{"formula": "pristine TiN(100)", "case": "reaction Ru(PhEt)(Et-chd) → Ru(PhEt)* + Et-chd* (Ru(PhEt)(Et-chd) = (1-ethyl-1,4-cyclohexadiene)(ethylbenzene)ruthenium), 1.16 nm² cell", "xc": "optB88-vdW//r2SCAN+rVV10", "remark": "r2SCAN+rVV10 missed its lab check on barriers; a lower path may exist; a lower, reacted state exists; crowded by its periodic images; other bonds change too; the saddle may be that of another motion", "activation barrier (from the adsorbed state) [eV]": 1.29}
{"formula": "an α-In2Se3-type monolayer of In2Se3", "case": "at +1% biaxial strain, in a form that is polar, but stacked as AbBaC, on the polar form's lattice", "xc": "DFT-LDA", "remark": "not checked against measurements", "energy relative to the polar form [meV per 5-atom cell]": 9.02}
{"formula": "β-Si3N4", "sg": "P63/m", "case": "Ag_i center, charge +1, atom: Si with 4 N at 1.70 to 1.77 Å, 2.7 Å from the defect", "xc": "HSE06 ΔSCF on r2SCAN geometries", "remark": "such values missed their lab check; the frozen core may make Si's shifts 10 to 20% too large", "core-level Si 2p binding-energy shift (relative to the perfect crystal) [eV]": 0.65}
{"formula": "gaseous THF", "case": "name: tetrahydrofuran", "xc": "B2GP-PLYP-D3(BJ)//ωB97X-D3(BJ)", "vertical ionization energy [eV]": 9.57, "adiabatic ionization energy [eV]": 9.32}
{"formula": "H2O adsorbed on bare Cu(110)", "case": "coverage 0.93 per nm², intact", "xc": "RPBE", "remark": "the same calculation in r2SCAN+rVV10 missed its lab check", "adsorption energy (negative if bound) [eV]": -0.16}
{"formula": "oxidative addition reaction MoBr4 + NH3 → MoH(NH2)Br4 in the gas phase", "xc": "CCSD(T)//ωB97X-D3(BJ)", "remark": "the same calculation in ωB97M-V missed its lab check on activation energies; its basis overbinds saddles with such heavy atoms, so the barrier is probably too low", "activation enthalpy at 298 K (from separated reactants, singlet path) [kJ/mol]": 140.2}
{"formula": "clean α-Al2O3(0001)", "case": "C atom (bonded to 3 H and Al, and to Al of the surface; one of 2 alike) of intact adsorbed AlMe2Cl, coverage 0.73 per nm²", "xc": "r2SCAN+rVV10", "shortest bond length C-H [Å]": 1.09, "longest bond length C-H [Å]": 1.11, "bond length C-Al [Å]": 2.22, "bond length C-Al (to the surface) [Å]": 2.11, "height above the adsorbate-free surface's top heavy atom [Å]": 2.3}
{"formula": "EtOH adsorbed on α-cristobalite SiO2(101) with 4.9 single silanols per nm²", "case": "coverage 0.61 per nm², intact", "xc": "r2SCAN+rVV10", "remark": "this method missed its lab check", "adsorption energy (negative if bound) [eV]": -0.87}
{"formula": "bare SrO-terminated tetragonal SrTiO3(001)", "case": "etch step *Sr + *OH + HF(g) → *Sr-F + H2O(g) (HF turning OH into H2O, with its F going to Sr; once the site has reacted with 1 HF), 1.21 nm² cell", "xc": "ωB97M-V//r2SCAN+rVV10", "remark": "not checked against measurements; a higher saddle may lie on the way; a lower path may exist; the saddle covers only a later part of the step; the saddle covers only part of the step", "reverse barrier (from the adsorbed products) [eV]": 0.37}
{"formula": "Si dangling bond (three O back bonds) near the interface of SiO2 with the polar faces of 4H-SiC", "case": "4.6 Å into the amorphous SiO2 from interface 1, the Si face, (0001), of 4H-SiC against SiO2, total charge 0, reaction: Si-H + NH3 → Si-NH2 + H2", "xc": "r2SCAN meta-GGA", "remark": "one path at one site in one model; an end point may not be fully relaxed; the path dips below its start; only H's modes are counted; not checked against measurements", "zero-point correction to the forward barrier (with hydrogen) [eV]": -0.181, "zero-point correction to the forward barrier (with deuterium) [eV]": -0.128, "zero-point correction to the reverse barrier (with hydrogen) [eV]": 0.065, "zero-point correction to the reverse barrier (with deuterium) [eV]": 0.046, "zero-point correction to the reaction energy (with hydrogen) [eV]": -0.246, "zero-point correction to the reaction energy (with deuterium) [eV]": -0.174}
{"formula": "pre-reaction complex for the gas-phase abstraction reaction TiI4 + CH3 → TiI3 + CH3I", "case": "doublet", "xc": "ωB97X-D3(BJ)", "entropy at 298 K and 1 bar relative to the separated reactants [J/(mol K)]": -123.8, "Ti-C distance (additional bond between the two reactants) [Å]": 2.85, "Ti-C Mayer bond order (additional bond between the two reactants)": 0.27, "total Hirshfeld charge on the first reactant's atoms [e]": -0.07, "net spin population on the first reactant's atoms": 0.23}
{"formula": "Al(CH3)3 on Al/Ni-terminated NiAl(110) with 7.5 preadsorbed CH3 per nm²", "case": "0.94 nm² cell", "xc": "rev-vdW-DF2", "longest Al-C bond length within the adsorbate [Å]": 1.99}
{"formula": "gaseous Si(OEt)4⁺", "case": "doublet, cation of: tetraethoxysilane (TEOS)", "xc": "ωB97X-D3(BJ)", "Hirshfeld charge on the Si atom [e]": 0.59, "least positive Hirshfeld charge on one ethoxo ligand [e]": -0.02, "most positive Hirshfeld charge on one ethoxo ligand [e]": 0.45, "Hirshfeld spin population on the Si atom": 0.01, "lowest Hirshfeld spin population on one ethoxo ligand": 0.00, "highest Hirshfeld spin population on one ethoxo ligand": 0.90}
{"formula": "aqueous species Si(OSiH3)3–NHSiH3", "case": "before any attack on the bond shown by the dash", "xc": "ωB97M-V/SMD//B3LYP-D4", "Si-N Wiberg bond order (bond to the leaving group)": 0.79, "intrinsic atomic orbital charge on the central Si [e]": 1.90, "intrinsic atomic orbital charge on the leaving N [e]": -1.20, "HOMO energy [eV]": -9.997, "LUMO energy (may be a diffuse state) [eV]": 0.778}
{"formula": "low-density amorphous InGaZnO4 (4.75 g/cm³)", "case": "Zn atom (neighbours O at 1.85, 1.95 and 2.01 Å; nearest metal In at 2.99 Å; 2.25 Å from the defect) at an O vacancy holding one H (charge 0; as H on metal; the missing O was bonded to 1 In, 1 Ga and 1 Zn; nearest metals In at 1.7 Å, Zn at 2.2 Å, Zn at 3.2 Å, In at 3.4 Å and Ga at 3.4 Å)", "xc": "HSE06 on r2SCAN geometries", "remark": "not checked against measurements; a learned potential made the glass; the isotropic part lacks core polarization; this form is never the stable one in HSE06", "isotropic ⁶⁷Zn hyperfine coupling [MHz]": 9.4, "principal ⁶⁷Zn hyperfine value (smallest in size) [MHz]": 7.7, "principal ⁶⁷Zn hyperfine value (middle in size) [MHz]": 8.6, "principal ⁶⁷Zn hyperfine value (largest in size) [MHz]": 11.8}
{"formula": "gas-phase EI fragmentation MgBr(OH) + e⁻ → [Mg(OH)]⁺ + Br + 2e⁻", "xc": "PBE0-D3(BJ)//ωB97X-D3(BJ)", "remark": "not checked against measurements", "thermochemical threshold energy at 0 K [eV]": 11.62}
{"formula": "gas-phase reaction MoF6 + cyclo[CH2SiH2CH2SiH2] → Mo(CH2SiH2CH2SiH2F)F5", "case": "second reactant: a molecular model of a carbosilane ring of two Si; surface modeled: a low-k organosilicate", "xc": "ωB97X-D3(BJ)", "Mo-F distance (broken bond, in the product) [Å]": 4.31, "Mo-F Mayer bond order (broken bond, in the product)": 0.00, "Mo-C distance (new bond in the product) [Å]": 2.07, "Mo-C Mayer bond order (new bond in the product)": 1.15, "Si-F distance (new bond in the product) [Å]": 1.61, "Si-F Mayer bond order (new bond in the product)": 1.03}
{"formula": "gaseous Si(NMe2)3(OH)", "case": "name: tris(dimethylamino)(hydroxy)silane", "xc": "ωB97M-V without VV10//ωB97X-D3(BJ)", "dipole moment [D]": 1.24}
{"formula": "one Pd atom on free-standing monolayer 1H-MoS2 with two S vacancies, one in each face and as close as they can be", "xc": "rev-vdW-DF2 on r2SCAN+rVV10 geometries", "remark": "not checked against measurements", "barrier to pass through the sheet from where it lands [eV]": 3.73}
{"formula": "Σ39 (111) twist grain boundary in diamond-cubic Si", "xc": "r2SCAN meta-GGA", "remark": "not checked against measurements", "grain boundary energy [J/m²]": 0.617, "excess volume per area [Å]": 0.12}
{"formula": "6.25 cat% Al-doped t-ZrO2 (P42/nmc) with charge-compensating vacancies on 1.56% of the oxygen sites and dopants filling, one after another, neighboring cation layers normal to the polar-phase b axis", "case": "stress-free, Zr30Al2O63 cell", "xc": "r2SCAN+rVV10", "mean Born effective charge of Al [e]": 3.13, "mean Born effective charge of Zr [e]": 5.40, "mean Born effective charge of O [e]": -2.67}
{"formula": "*RuCl2(CO)2 → *RuCl2(CO) + *CO on the Al-terminated (100) facet of RuAl", "xc": "optB88-vdW//rev-vdW-DF2", "remark": "this method puts whole depositions too far uphill", "reaction energy (each species adsorbed separately) [eV]": 0.69}
{"formula": "pristine Ru(0001)", "case": "reaction MoO2Cl2 → MoO2Cl2* (between the inhibitors) at a full inhibitor layer of butanethiol (bound by BuSH → C4H9S* + ½ H2; 5.7 per nm²), less one molecule per cell,, 1.57 nm² cell", "xc": "r2SCAN+rVV10", "remark": "not checked against measurements; the top may be a constrained point on the way into the layer", "transition-state energy (relative to the separated reactants) [eV]": -0.53}
{"formula": "isolated neutral F–La atom pair", "case": "lowest electronic state found, relative to the separate atoms", "xc": "scalar-relativistic LDA", "remark": "not checked against measurements", "interaction energy (0.2 Å apart) [eV]": 8995.8, "interaction energy (0.25 Å apart) [eV]": 5520.7, "interaction energy (0.3 Å apart) [eV]": 3647.3, "interaction energy (0.4 Å apart) [eV]": 1788.1, "interaction energy (0.45 Å apart) [eV]": 1283.7, "interaction energy (0.5 Å apart) [eV]": 941.1}
{"formula": "reactant complex of the gas-phase reaction Ru(chd)(CO)2 + Si(OOH)(OSiH3)3 → RuH(OOSi(OSiH3)3)(chd)(CO)2", "case": "singlet; second reactant: a molecular model of a hydroperoxide; surface modeled: silica; chd: 1,3-cyclohexadiene", "xc": "r2SCAN-D4//ωB97X-D3(BJ)", "remark": "not checked against measurements", "enthalpy at 298 K relative to the separated reactants [kJ/mol]": -121.2}
{"formula": "Pt2Al3", "sg": "P-3m1", "case": "Pt-Al divacancy", "xc": "r2SCAN + transition-state theory with r2SCAN vibrations", "remark": "this method missed its lab check on diffusion in compounds; a lower path may exist; an unusually large prefactor, for which the harmonic approximation is untested", "log10 of the defect's own diffusion coefficient in cm²/s at 300 °C (along c)": -21.5}
{"formula": "polar orthorhombic (Pca21) ZrO2 with Ge on 3.12% of the cation sites and Ti on 3.12% of the cation sites", "case": "stress-free, one quasi-random Zr30GeTiO64 cell, single domain, axis 1 the long one and 3 along the polarization as counted from fluorite", "xc": "r2SCAN+rVV10", "remark": "not checked against measurements", "elastic constant C44 [GPa]": 80, "elastic constant C55 [GPa]": 71, "elastic constant C66 [GPa]": 110}
{"formula": "dissociative ionization of gaseous NCl2Br into NClBr + Cl⁺ + 2 e⁻ by electron impact", "xc": "B2GP-PLYP-D3(BJ)//ωB97X-D3(BJ)", "remark": "not checked against measurements", "thermochemical threshold energy at 0 K [eV]": 14.35}
{"formula": "bare Mo(110)", "case": "reaction Ta(NMe2)5 → TaC8H23N4* + C2H6N* + H* (in which further bonds part too; Ta(NMe2)5 = pentakis(dimethylamido)tantalum), 1.12 nm² cell", "xc": "RPBE//r2SCAN+rVV10", "remark": "not checked against measurements; other bonds change too", "reaction energy (from the separated reactants to the adsorbed products, with the surface annealed) [eV]": -0.59}
{"formula": "NbAs (niobium arsenide)", "sg": "I41md", "case": "substrate-free layer, 1.18 nm thick, parallel to the (001) plane, 8 atomic layers, unlike faces with the top one Nb-terminated, with 8.3 N atoms/nm² adsorbed in an ordered layer on the top face", "xc": "r2SCAN meta-GGA", "remark": "not checked against measurements; for the clean film: magnetic here, unlike the bulk, perhaps spuriously", "adsorption energy per N atom (against ½ N2, negative if bound, without zero-point energy) [eV]": -0.65}
{"formula": "Rb-Au-In compound RbAu4In6", "sg": "P-6m2", "case": "r2SCAN structure", "xc": "r2SCAN meta-GGA", "mean Fermi velocity [×10⁵ m/s]": 9.49}
{"formula": "loss of one H atom from adsorbed CH3CHCH2 to the Ir(111) surface, leaving CH3CHCH* and H*", "xc": "RPBE//rev-vdW-DF2", "activation barrier from the adsorbed reactant [eV]": 0.36, "energy of the transition state relative to the gas-phase reactant [eV]": -0.01}